r²SCAN predicts that a C3Hf2Ti(01-12) slab [P-3m1] has a workfunction of 4.26 eV.
r²SCAN predicts that a GaO6Re2(11-22) slab [P-31m] has a workfunction of 5.05 eV.